DFT results

the Rb2PtC2(10-10)/cubic CdS(110) interface was studied in r2SCAN+rVV10 with HSE06 band edges, where its valence offset (film less substrate) equals 2.45 eV and its conduction offset (film less substrate) equals 1.83 eV.

Within HSE, Al_(Ge,Si) at the NiSi0.5Ge0.5(010)/Si0.5Ge0.5(001) interface (areal density 1.62 × 10¹⁴ cm⁻²) (remark: an idealized interface; the same calculation in r2SCAN failed its lab check) is found to have an energy relative to the main interface site (in place of Si, in the interior of Si0.5Ge0.5) of 1.54 eV, an energy relative to the main interface site (in place of Ge, in the third atomic layer of Si0.5Ge0.5) of 1.22 eV, an energy relative to the main interface site (in place of Ge, in the third atomic layer of NiSi0.5Ge0.5) of 0.00 eV and an energy relative to the main interface site (in place of Ge, in the interior of NiSi0.5Ge0.5) of 0.00 eV.

Within r2SCAN+rVV10 with HSE06 band edges, a Mo(111) contact to single-layer HfSe2 (remark: this method failed a lab check: a barrier's change between two contacts, against spectra) is found to have an electron barrier of 0.159 eV and a hole barrier of 0.978 eV.

Within HSE, tungsten substitution for titanium at the TiN(001)/Si(001) interface (areal density 1.35 × 10¹⁴ cm⁻²) (remark: the contact is strongly strained; this method puts another site lower; an idealized interface; the same calculation in r2SCAN failed its lab check) is found to have an energy relative to the main interface site (in place of Ti, in the first atomic layer of TiN) of -0.06 eV and an energy relative to the main interface site (in place of Ti, in the interior of TiN) of 0.86 eV.

a Nb5N6(10-10)/Si(100) stack was studied in r2SCAN+rVV10 (remark: this method failed a lab check: work of separation), where its work of separation equals 2.92 J/m².

Within r²SCAN, the interface between amorphous Hf0.9Al0.1O1.19N0.51 and Ga2AsP (remark: a learned potential made the glass; this method failed its lab check) is found to have an insulator density of 9.011 g/cm³ and an insulator's optical permittivity of 4.977.

Within r2SCAN+rVV10, a Th(111)/BaZnO2(0001) stack is found to have a shortest distance across of 2.15 Å and an interface dipole of 1.65 eV.

Pd on CdZnTe2(110) was studied in r²SCAN, where its interface energy equals -0.17 J/m².